Task: estimate the r²SCAN result for Pb at the coincidence interface of Cu(111) with N-terminated TiN(111) (one solute atom per 0.66 nm², matched at 4:3 surface cells, rotated by 30°, TiN strained by -2.4% and -2.4%) (remark: not checked against measurements; an idealized interface, with no sites tried inside the TiN).
Answer: free-surface segregation energy in copper, solute on the Cu fracture surface, referenced to a bulk substitutional site (negative if bound) -2.37 eV

Q: What does HSE06//r²SCAN+rVV10 give for the removal of one surface atom as SiO(g) on Si0.5Ge0.5(100)-(2×1), with one H on each dimer atom, after adsorbing 13.1 O per nm² (1.23 nm² cell) (remark: not checked against measurements; a rebuilt layer, which a real surface needn't reach; an upper bound; one random arrangement of the alloy)?
A: The E_rem, lowest value among the sites found, any ligands sourced from the surface is 4.50 eV.

Task: estimate the r²SCAN+rVV10 result for the etch step *TaF3 + *F → TaF4(g) (the Ta is an adatom, and takes F from the terrace) on Ta(110) with a terrace F coverage of 0.8 nm⁻² (simulation cell with a 1.23 nm² cross-section parallel to the surface) (remark: not checked against measurements; the open-shell product is less sure).
Answer: desorption energy (E_des) of the gas-phase product 3.90 eV

Q: What does HSE06 give for the Mg–Si complex (Mg_Al–Si_Al) in theta-Al₂O₃ (charge +1, spin 1/2, on the Al site with 4 O at a mean 1.77 Å and the Al site with 6 O at a mean 1.93 Å, about C1 symmetry, nucleus: O with 3 Al at 1.77 to 1.88 Å, 2.6 Å from the atom with the most spin) (remark: HSE06, which gave the structure, may spread the hole too far)?
A: The oxygen-17 hyperfine interaction tensor eigenvalue closest to zero is -1.33 MHz, the ¹⁷O HFC principal value A_ii (second largest in magnitude) is -1.55 MHz, the ¹⁷O HFC principal value A_ii (greatest in magnitude) is -37.9 MHz and the core correction A_1c to the ¹⁷O Fermi-contact hyperfine coupling is 9.83 MHz.

Task: estimate the PBEsol result for Sc-doped polar orthorhombic HfO₂ (Pca2₁) with Sc on 6.25% of cation sites and charge-compensating vacancies on 1.56% of O sites (ε = -1% (biaxial), (111) film, Hf₃₀Sc₂O₆₃ SQS supercell, uniform P reversal, spacer and polar layers trading places) (remark: not checked against measurements).
Answer: energy barrier to polarisation reversal, ΔE_b 66.9 meV per formula unit, total energy change on polarization reversal with the dopant configuration frozen 15.1 meV per formula unit and spontaneous polarisation along c, taken as half the switched charge 53.4 μC/cm2

Task: estimate the ωB97M-V/C-PCM//B3LYP-D4 result for acid hydrolysis of the Sn–O bond in the SnO₂ cluster model SnF₃-OSn(OH)₃ by aqueous H₃O⁺ (microsolvated by 3 additional H2O, c(etchant) = 1 mol/L, bond hydrolysis) (remark: this method missed its lab check; the change with temperature is unreliable; the metal has fewer neighbors than in many solids, so may react far more easily than its film; the metal may hold too few waters; ωB97M-V's barriers on metals are below measured ones; forms with a further bridge, which can be much lower, were left out).
Answer: per-bond log10 TST rate (rate in s⁻¹) for 1 M etchant at T = 80 °C 2.0 and per-bond log10 TST rate (rate in s⁻¹) for 1 M etchant at T = 160 °C 4.0

Q: What does ωB97M-V/SMD//B3LYP-D4 give for transition state 1 of OH⁻ cleaving the Si-O bond between Si(CH₃)(OH)₂ and OSiH₃ in an organosilicate low-k dielectric cluster model, in water (2 further explicit waters, etchant at 1 mol/L, associative path; at this point: Si-O forms)?
A: The WBI(Si–O_leaving) is 0.61, the IAO charge on the central Si atom is 1.78 e, the IAO charge on the leaving O is -1.04 e and the Wiberg bond index of the forming Si–O bond is 0.22.

Q: What does r²SCAN give for a Ga atom (bonded to 4 O; 3.29 Å from the defect) at interstitial H (charge -1; as H on metal; nearest metals Ga at 1.6 Å, Zn at 1.8 Å, Ga at 3.1 Å, In at 3.2 Å and Ga at 3.3 Å) in amorphous In-Ga-Zn-O (In:Ga:Zn = 1:3:2) (remark: such values missed their lab check; a learned potential made the glass; usually not the lowest form at this charge)?
A: The NQCC C_Q for Ga-71 is 12.6 MHz and the electric-field-gradient (EFG) asymmetry η is 0.11.

Task: estimate the r²SCAN+rVV10 result for a single Al adatom at a B step (with a triangular microfacet), with Ag in every second site of its edge, of Al(111) (remark: this method missed its lab check on barriers; the adatom is metastable, as it's lower once it enters or rearranges the surface; the added element's arrangement is assumed).
Answer: energy barrier for adatom hops across the upper terrace 0.010 eV, activation energy for adatom hopping along the foot of the step 0.380 eV, hopping barrier for interlayer transport down the step, measured from the upper-edge site 0.309 eV, excess energy of the hop-down transition state over the terrace-hop transition state 0.464 eV, descent saddle-point energy for the exchange mechanism, relative to the upper-edge adsorption site 0.130 eV and Ehrlich–Schwöbel barrier via atomic exchange (saddle-point energy at the step minus that on the terrace) 0.284 eV

Task: estimate the transition-state theory with Eckart tunneling on ωB97M-V//ωB97X-D3(BJ) result for the gas-phase reaction Pt(CH₃O)₂F₄ + CH₃OH → Pt(CH₃O)₃F₃ + HF (remark: this method missed its lab check on rates; strong spin-orbit coupling is left out).
Answer: log₁₀[k_∞(100 °C)/(cm³ molec⁻¹ s⁻¹)] -20.8, log₁₀[k_∞(200 °C)/(cm³ molec⁻¹ s⁻¹)] -19.3, log₁₀[k_∞(300 °C)/(cm³ molec⁻¹ s⁻¹)] -18.2 and log₁₀[k_∞(400 °C)/(cm³ molec⁻¹ s⁻¹)] -17.5

Task: estimate the BEEF-vdW on rev-vdW-DF2 geometries result for an ordered monolayer of the amine C8H19N (R-NH2 → RNH2*, R = octyl) on bare Pt(111) surface (packing density 4.28 molecules/nm², 2 per supercell) (remark: this kind of calculation missed its lab check; such changes were mostly too negative).
Answer: ΔWF upon coating -3.30 eV

Task: estimate the HSE06 result for an O vacancy near the interface of Hf₀.₅Zr₀.₅O₂/SiO₂ on the Si(001) substrate (1.1 Å into the amorphous Hf0.5Zr0.5O2 from interface 2, the first interface of SiO2 with Hf0.5Zr0.5O2, at a site bonded to 1 Hf + 2 Zr) (remark: one site in one model).
Answer: M_tot (spin) for charge state +1 1 μB, shortest distance between neighboring atoms across the vacancy, Hf-Zr, charge state +1 3.38 Å and peak single-atom spin from Hirshfeld population analysis, on Hf, in the +1 charge state 0.28 μB

Task: estimate the r²SCAN+rVV10 result for the reaction O-H* + GeI4 → O-GeI3* + HI (first ligand exchange) on monoclinic HfO₂(-111) bearing 2.3 terminal OH and 2.3 bridging OH per nm² (hydroxylated) (calculated in a cell of 1.31 square nanometers).
Answer: length of the newly formed Ge–O bond in the product 1.71 Å

Task: estimate the rev-vdW-DF2 result for AlH(CH3)2 adsorbed on Al-terminated RuAl(100) precovered with 1.9 tmm per nm² (1.07 nm² cell, tmm: trimethylenemethane).
Answer: shortest adsorbate-surface Al-Al bond length 2.59 Å, smallest bond length between Al of the adsorbate and Ru of the surface 2.66 Å, smallest bond length between C of the adsorbate and Al of the surface 2.32 Å, smallest bond length between H of the adsorbate and Al of the surface 1.75 Å, longest intra-adsorbate Al-C bond length 2.09 Å and aluminum–hydrogen bond length in the adsorbate 1.76 Å

Task: estimate the transition-state theory on HSE06//r²SCAN+rVV10 with r²SCAN+rVV10's prefactor result for a single Zn atom adsorbed on the Cl-passivated Si(100)-2×1 surface with one Cl per dimer atom (remark: the same calculation in r2SCAN+rVV10 missed its lab check on barriers).
Answer: hopping rate per path in the easiest direction at 25 °C 290000 s⁻¹, hopping rate per path in the easiest direction at 100 °C 7.6e+06 s⁻¹, hopping rate per path in the easiest direction at 250 °C 3.1e+08 s⁻¹ and hopping rate per path in the easiest direction at 400 °C 2.4e+09 s⁻¹

Task: estimate the ωB97M-V/SMD//B3LYP-D4 with 12 explicit outer waters and a learned potential's vibrations result for the aqueous conversion of [ReO3(H2PO4)(H2O)2] (octahedral, singlet, ligand bound by 1 phosphoryl O, protonated at phosphoryl O ×2) to [ReO3(H3PO4)(OH)] (trigonal bipyramidal, singlet, ligand bound by 1 phosphoryl O, protonated at phosphoryl O ×3) (balanced by liquid water; ligand, in any protonation state: phosphate) (remark: not checked against measurements; unsure by about 10 kJ/mol).
Answer: standard Gibbs energy change at 25 °C 12.0 kJ/mol